Calculated properties

At the r2SCAN level, TaMn7Ni8As8 (F-43m) shows a modulus of rigidity of 54 GPa and an E-modulus of 142 GPa.

At the r2SCAN+U level, TiRu2O6 (P42/mnm) shows a mass per unit volume of 6.00 g/cm3 and an E_hull (compound itself excluded from the hull) of 26 meV per atom.

According to r2SCAN+U, CaNiIn2O5 (C2/m) has a mass per unit volume of 6.33 g/cm3 and an E_hull (compound itself excluded from the hull) of 30 meV per atom.

At the PBEsol+DMFT at 600 K level, LiCrO3 (R3c) (double counting: following, bands: pbesol, kelvin: 600) shows a relative DMFT spectral weight of the magnetic ions at the poorer gap edge (taken as 0 for no gap or a gap set by a wide band) of 0.00 %.

At the r2SCAN+U level, Cu2SiO4 (P4_2/mcm) shows a heat of formation of -1.70 eV atom⁻¹.

At the r2SCAN+rVV10 level, ZnBeTe2 (I-42d) shows a mass per unit volume of 5.46 g/cm3, an E_hull (compound itself excluded from the hull) of 6 meV per atom and a cohesive energy of the solid of 3.14 eV atom⁻¹.

According to r2SCAN, the (0001) face of CoNi2 (P-3m1) has a work function Φ of 4.77 eV.

At the r2SCAN level, Ge3MoN4 (P-6m2) shows a heat of formation of -0.15 eV atom⁻¹.

According to the learned potential PET-MAD, at its own relaxed structure and not DFT's, Ti2Mo (P-3m1) has a volume after relaxation with a machine learning potential of 16.50 Å3/atom, a MLIP formation energy (MLIP-relaxed structures) of -0.128 eV atom⁻¹ and an energy relative to competing phases from a machine-learning potential at its own optimized geometries of 8 meV per atom.

According to r2SCAN, Nb5Mn4Pd (C2) has a mass per unit volume of 8.25 g/cm3, an E_hull (compound itself excluded from the hull) of 47 meV per atom, a cohesive energy of the solid of 5.00 eV atom⁻¹ and a N(EF) of 0.90 per eV per atom.

According to PBEsol+DMFT at 600 K, paramagnetic, Ti2Si2O7 (C2/m) (double counting: following, bands: pbesol, kelvin: 600) has a DMFT band gap in the paramagnetic phase of 1.6 eV, a largest PM-state long-lived site magnetic moment along one axis calculated with DMFT of 0.98 μ_B and a maximum instantaneous local moment along a single axis (DMFT) of 1.29 μ_B.

According to r2SCAN, Mn9RuSn2 (P-3m1) has a mass per unit volume of 7.31 g/cm3, an E_hull (compound itself excluded from the hull) of 54 meV per atom, a cohesive energy of the solid of 3.52 eV atom⁻¹ and a N(EF) of 0.67 per eV per atom.

At the r2SCAN level, CaMnTe2 (P4/nmm) shows a calculated energy gap of 0.79 eV.

According to r2SCAN, LiMn2Pd3 (Pmmm) has an atomic volume of 14.4 Å3/atom.

According to r2SCAN+U, the (100) face of KFe2OF5 (P4/mmm) has an ionization energy of 6.99 eV.

At the PBEsol level, Fe11Ni9Si12 (Amm2) shows an atomic volume of 10.9 Å3/atom.

At the r2SCAN+rVV10 level, Hf3Te5 (P-1) shows an atomic volume of 28.6 Å3/atom.

According to r2SCAN, ordered Sc0.2In0.8N (Cmc2_1) has a heat of formation of -0.46 eV atom⁻¹.

According to r2SCAN, the (21-30) face of hexagonal BaTiS3 (P6_3cm) has a specific surface energy of 0.42 J/m2.

According to PBEsol+DMFT at 600 K with J = 1 eV and a fixed double counting, L21 Fe2TiGa (j: 1.0, double counting: fixed, bands: pbesol, kelvin: 600) has a relative DMFT spectral weight of the magnetic ions at the poorer gap edge (taken as 0 for no gap or a gap set by a wide band) of 0.00 %.

According to HSE06, Ni8MnAlO8(BO3)2 (Pm) has a site magnetic moment (max.) of 3.31 μ_B, a magnetization of 0.20 T and an energy by which FM order is favored over the best competing order of -19 meV per magnetic atom.

At the r2SCAN level, Pt4Si (Pmma) (remark: the magnetic order is undecided) shows a site magnetic moment (max.) of 0.25 μ_B, a magnetization of 0.03 T, an absolute value of the spin polarization at EF of 10 % and an energy by which FM order is favored over the best competing order of 1 meV per magnetic atom.

At the r2SCAN level, KWO3 (Pm-3m) shows a net magnetic moment μ of 0.00 μB per atom.

At the r2SCAN level, ZnBe2N2 (R-3m) shows a net magnetic moment μ of 0.00 μB per atom.

According to r2SCAN, Ca2La2O5 (C2/m) has a mass per unit volume of 5.10 g/cm3 and a cohesive energy of the solid of 6.33 eV atom⁻¹.

According to the RPA on a second structure type (on r2SCAN's orbitals), rock-salt LiBr (Fm-3m) (type: zinc blende) has a zinc-blende relative energy ΔEZB (RPA) of 3 meV per atom and an absolute RPA energy difference from the zinc-blende structure of 3 meV per atom.

According to r2SCAN, TlGaO3 (P63/mmc) has an atomic volume of 12.3 Å3/atom.

According to r2SCAN+rVV10, Se4Br2 (C2) has an E_hull (compound itself excluded from the hull) of 15 meV per atom.

According to r2SCAN, SrFe4Si2P2 (C2/m) has an atomic volume of 15.9 Å3/atom.

According to r2SCAN+rVV10, the (001) face of Cs3Sc3Ti2S10 (Cm) has a specific surface energy of 0.36 J/m2.

According to G₀W₀@HSE06 with spin-orbit coupling, MgAgGa3Sb4 (P-43m) (start: HSE06) has a G0W0 class margin of 0.65 eV, an E_inv (G0W0, negative for inverted bands) of -0.65 eV and a persistent inversion energy in the single-shot GW approximation of -0.65 eV.

At the r2SCAN+U level, CuFeSc2O5 (R3m) shows a heat of formation of -2.73 eV atom⁻¹.